Computed values

Formula & System & Theory & Remark & Energy of dissociation at 0 K [eV] \\
\hline
gas-phase dissociation MgCp(OtBu)⁺ → Mg(OtBu) + Cp⁺ & - & ωB97M-V//ωB97X-D3(BJ) & not checked against measurements & 3.54 \\
gas-phase dissociation PtF(acac)⁺ → PtF + acac⁺ (rearranged) & acac: acetylacetonato & ωB97M-V//ωB97X-D3(BJ) & not checked against measurements; far from the other functionals & 3.42 \\
gas-phase dissociation FeCpMe(CO)2⁺ → FeCpMe(CO) + CO⁺ & - & ωB97M-V//ωB97X-D3(BJ) & not checked against measurements & 8.08 \\
gas-phase dissociation Fe(chd)(CO)3⁺ → Fe(chd)(CO)2 + CO⁺ & chd: 1,3-cyclohexadiene & ωB97M-V//ωB97X-D3(BJ) & not checked against measurements; the double hybrid and the other functionals disagree; a ground state's spin is unsure & 8.88 \\
the gas-phase dissociation NbO(OH)(OiPr)2⁻ → Nb(OH)(OiPr)2 + O⁻ & - & ωB97M-V//ωB97X-D3(BJ) & not checked against measurements; a ground state's spin is unsure & 6.17 \\
SbH₂(NiPr₂)⁻(g) → SbH₂⁻(g) + NiPr₂(g) & - & ωB97M-V//ωB97X-D3(BJ) & not checked against measurements; the ion is at best metastable & 0.39 \\
dissociation of Cr(C₆H₆)(CO)₃⁺ into Cr(CO)₃⁺ and C₆H₆ in the gas phase & - & ωB97M-V//ωB97X-D3(BJ) & not checked against measurements; far from the other functionals; the double hybrid and the other functionals disagree & 1.68 \\
Cl⁻ + Te(NiPr₂) dissociation channel of isolated TeCl(NiPr₂)⁻ & - & ωB97M-V//ωB97X-D3(BJ) & not checked against measurements & 0.64 \\
gas-phase dissociation GaMe2(hmds)⁻ → GaMe2⁻ + hmds & hmds: bis(trimethylsilyl)amido & ωB97M-V//ωB97X-D3(BJ) & not checked against measurements & 3.31 \\
gas-phase dissociation Al(OH)(Me-amd)2⁺ → Al(Me-amd)2⁺ + OH & Me-amd: N,N'-dimethylacetamidinato & ωB97M-V//ωB97X-D3(BJ) & not checked against measurements & 2.17 \\
gas-phase dissociation GaMe3(py)⁻ → GaMe3⁻ + pyridine & py: pyridine & ωB97M-V//ωB97X-D3(BJ) & not checked against measurements & 1.53 \\
gas-phase dissociation YH(NMe2)2⁺ → Y(NMe2)2 + H⁺ & - & ωB97M-V//ωB97X-D3(BJ) & not checked against measurements & 9.39 \\